{"compound": "monoclinic Ag3Au3Ge10P12", "space_group": "C2, monoclinic", "method": "r2SCAN+rVV10", "bulk modulus K [GPa]": 82}
{"compound": "tetragonal WTc", "space_group": "P42/mmc, tetragonal", "system": "(1 0 0)-oriented surface", "method": "DFT-r2SCAN", "E_surf [J/m^2]": 3.05}
{"compound": "monoclinic Cu21OTe16", "space_group": "Pm, monoclinic", "method": "r2SCAN, for the best-conducting or the mean polarisation", "remark": "above a zero of ε1 at 2.02 eV that is too damped to count", "lowest plasmon energy for the most conductive or the average polarisation [eV]": 15.66}
{"compound": "orthorhombic HfTaWSb", "space_group": "Cmcm, orthorhombic", "system": "(0 1 0)-oriented surface", "method": "r2SCAN+rVV10", "vacuum work function [eV]": 3.60}
{"compound": "orthorhombic CsSb", "space_group": "P212121, orthorhombic", "system": "temperature: 300", "method": "Boltzmann equation in PET-MAD, on a structure that the potential relaxed and DFT didn't", "ratio of coherences' conductivity κC to total lattice thermal conductivity at 300 K (Boltzmann equation, machine-learned force field) [%]": 28.00, "τ_4ph⁻¹/τ_tot⁻¹ for heat-carrying phonons at T = 300 K (machine-learned potential, Boltzmann equation) [%]": 15.0, "Λ at κ_cum/κL = 0.5 (MLP-based phonon BTE, 300 K) [nm]": 5.8, "aa component of the lattice thermal conductivity tensor at 300 K (phonon Boltzmann equation, ML interatomic potential) [W m⁻¹ K⁻¹]": 0.17, "BTE-calculated LTC along the b axis at 300 K using a machine-learning force field (MLFF) [W m⁻¹ K⁻¹]": 0.37, "c-axis lattice thermal conductivity at 300 K from the Boltzmann transport equation with a machine-learned potential [W m⁻¹ K⁻¹]": 0.22}
{"compound": "hexagonal LiPdSb", "space_group": "P63/mmc, hexagonal", "method": "DFT-r2SCAN", "magnetization M [Bohr magnetons per atom]": 0.00}
{"compound": "cubic In8(BH4)I7", "space_group": "F-43m, cubic", "method": "r2SCAN+rVV10", "theoretical density [g/cm³]": 4.69, "cohesive energy Ec [eV per atom]": 2.66}
{"compound": "monoclinic PbAuF5", "space_group": "C2/c, monoclinic", "method": "r2SCAN+rVV10", "volume per atom [Å3/atom]": 16.6}